First-principles data

Task: estimate the r2SCAN+rVV10 result for hexagonal Li₂RhIr intermetallic in No. 187.
Answer: bulk elastic modulus 141 GPa

Q: What does r²SCAN give for orthorhombic Zr₂CoNiGeSb in No. 24?
A: The bulk elastic modulus is 146 GPa.

Q: What does r2SCAN+U give for triclinic SrNi₇Co₆O₁₈ (strontium nickel cobalt oxide) in No. 2?
A: The bulk elastic modulus is 167 GPa.

Q: What does r²SCAN give for RbBaSnNbO6 in P4/nmm?
A: The bulk elastic modulus is 169 GPa.

Task: estimate the r²SCAN result for monoclinic LuAgV₂Te₄ (lutetium silver vanadium telluride) in No. 11.
Answer: bulk elastic modulus 46 GPa

Q: What does PBEsol give for Y2Au6Cd in I4/mmm?
A: The bulk elastic modulus is 118 GPa.

Task: estimate the PBEsol result for TaNb2MoS2 in P4mm.
Answer: bulk elastic modulus 118 GPa

Q: What does r²SCAN give for cubic CsWO₃ (cesium tungsten oxide) in No. 221?
A: The bulk elastic modulus is 207 GPa.